[r²SCAN+rVV10] MoN2F4 (space group P-1): softest optical mode frequency at q = 0 (negative if unstable) = 24.68 cm^-1
[DFT-r2SCAN] RuCuGa (space group P4/nmm): softest optical mode frequency at q = 0 (negative if unstable) = 79.27 cm^-1
[PET-MAD-S 1.6 (machine-learned potential)] RbNa₂H₃ (space group Immm): softest optical mode frequency at q = 0 (negative if unstable) = 80.48 cm^-1
[DFT-r2SCAN] Cs2Ba2AsSb (space group P4mm), at 0.5 GPa: softest optical mode frequency at q = 0 (negative if unstable) = 22.28 cm^-1, mean clamped-ion dielectric constant = 5.957, n∞ (orientational average) = 2.441
[DFT-PBEsol] Pt₃Sn₂Pb (space group R32): softest optical mode frequency at q = 0 (negative if unstable) = 53.62 cm^-1
[PET-OMAD-S (machine-learned potential)] In₂GaAs₂Bi (space group Cm) (remark: metallic, and in good metals electrons carry most of the heat; the lattice part leaves out scattering by electrons, so may be too high): softest optical mode frequency at q = 0 (negative if unstable) = 34.22 cm^-1, lattice thermal conductivity at 300 K, averaged over x, y and z = 3.880 W/m·K, lattice thermal conductivity (κxx + κyy + κzz)/3 at 300 K with one isotope per element = 3.885 W/m·K
[PET-OMat-S (machine-learned potential)] HfAl₂ (space group P6/mmm): softest optical mode frequency at q = 0 (negative if unstable) = 145.4 cm^-1
[rev-vdW-DF2] trigonal Se (space group P3₁21), sheared by +3.38% between the [0001] and [11̄00] axes: softest optical mode frequency at q = 0 (negative if unstable) = 113.6 cm^-1